First-principles data

Q: What does r2SCAN+rVV10 give for the C2 La2 Te1 (111) surface (space group P21/c, No. 14)?
A: The surface energy is 0.60 J/m2.

Task: estimate the DFT (PBE) result for the AlB2-type BaGa2 (10-11) surface (space group P6/mmm, No. 191).
Answer: surface energy 0.57 J/m2

Q: What does DFT (PBE) give for the AlB2-type YB2 (10-11) surface?
A: The surface energy is 1.70 J/m2.

Q: What does DFT (r2SCAN) give for the Au4 Cs1 Th1 (0001) surface (space group P6/mmm, No. 191)?
A: The surface energy is 0.32 J/m2.

Q: What does DFT (r2SCAN) give for the Co1 Lu2 (100) surface (space group I4/mcm, No. 140)?
A: The surface energy is 1.04 J/m2.

Task: estimate the DFT (r2SCAN) result for the Ge3 Se1 Ti2 (010) surface (space group Cmcm, No. 63).
Answer: surface energy 0.34 J/m2

Task: estimate the DFT (r2SCAN) result for the Ga1 Mg2 (001) surface (space group I4/mmm, No. 139).
Answer: surface energy 0.78 J/m2

Task: estimate the r2SCAN+rVV10 result for the H1 La2 Pt1 Rh1 (001) surface (space group Amm2, No. 38).
Answer: surface energy 1.02 J/m2

Task: estimate the DFT (PBE) result for the WC-type ZrTe (11-20) surface.
Answer: surface energy 1.05 J/m2

Q: What does DFT (r2SCAN) give for the La3 Mg3 Ni2 Zn1 (21-30) surface (space group P-62m, No. 189) (treated as non-magnetic)?
A: The surface energy is 0.94 J/m2.

Q: What does r2SCAN+rVV10 give for the Cl1 Cu1 O2 Sr2 (10-14) surface (space group R-3m, No. 166)?
A: The surface energy is 0.67 J/m2.

Q: What does r2SCAN+rVV10 give for the Au1 La2 O2 (105) surface (space group I4/mmm, No. 139)?
A: The surface energy is 0.94 J/m2.

Task: estimate the DFT (r2SCAN) result for the B2 OsAl (310) surface.
Answer: surface energy 2.83 J/m2

Task: estimate the DFT (r2SCAN) result for the (201) surface of Y2MgGa2 (space group P4/mbm).
Answer: surface energy 1.14 J/m2

Q: What does r2SCAN+D4 give for the Br3 Y1 (10-17) surface (space group R-3, No. 148)?
A: The surface energy is 0.18 J/m2.

Task: estimate the DFT (r2SCAN) result for the O1 S1 Zr1 (201) surface (space group P213, No. 198).
Answer: surface energy 1.06 J/m2

Task: estimate the optB86b-vdW result for the Bi1 Br6 Sb1 (10-12) surface (space group P312, No. 149).
Answer: surface energy 0.22 J/m2

Task: estimate the r2SCAN+rVV10 result for the Ac1 Te1 (100) surface (space group Fm-3m, No. 225).
Answer: surface energy 0.54 J/m2

Q: What does r2SCAN+rVV10 give for the (010) surface of PaC (space group Pmmm)?
A: The surface energy is 1.27 J/m2.

Q: What does r2SCAN+rVV10 give for the (20-21) surface of YIr3B2 (space group P6/mmm)?
A: The surface energy is 2.40 J/m2.

Task: estimate the DFT (r2SCAN) result for the Al2 Cu2 Ga1 (11-20) surface (space group P-3m1, No. 164).
Answer: surface energy 0.92 J/m2

Task: estimate the r2SCAN+D4 result for the Cu1 I1 Kr1 (001) surface (space group P4/nmm, No. 129).
Answer: surface energy 0.05 J/m2

Task: estimate the DFT (r2SCAN) result for the Os2 Re2 W1 (0001) surface (space group R-3m, No. 166).
Answer: surface energy 2.97 J/m2

Q: What does r2SCAN+rVV10 give for the Au1 Mg1 Sb1 (001) surface (space group P4/nmm, No. 129)?
A: The surface energy is 0.66 J/m2.

Task: estimate the r2SCAN+rVV10 result for the Ba1 Se3 Te1 Zr2 (001) surface (space group I4/mmm, No. 139).
Answer: surface energy 0.33 J/m2

Task: estimate the r2SCAN+rVV10 result for the Ba1 In2 Te4 (110) surface (space group P4/nbm, No. 125).
Answer: surface energy 0.44 J/m2

Task: estimate the DFT (r2SCAN) result for the Al1 Ca6 O2 Sb1 (211) surface (space group Fm-3m, No. 225).
Answer: surface energy 0.91 J/m2

Task: estimate the r2SCAN+rVV10 result for the Cd3 Cl8 Li2 (0001) surface (space group R-3m, No. 166) (differently terminated).
Answer: surface energy 0.10 J/m2

Q: What does r2SCAN+rVV10 give for the Au2 Sc1 Y1 (111) surface (space group Fm-3m, No. 225)?
A: The surface energy is 1.44 J/m2.

Task: estimate the DFT (r2SCAN) result for the Ba1 Mg2 Pt2 (101) surface (space group I4/mmm, No. 139).
Answer: surface energy 0.94 J/m2

Q: What does DFT (r2SCAN) give for the L21 MgNi2Sb (110) surface (treated as non-magnetic)?
A: The surface energy is 0.85 J/m2.

Task: estimate the DFT (r2SCAN) result for the (11-22) surface of AcRhSb (space group P-6m2).
Answer: surface energy 0.89 J/m2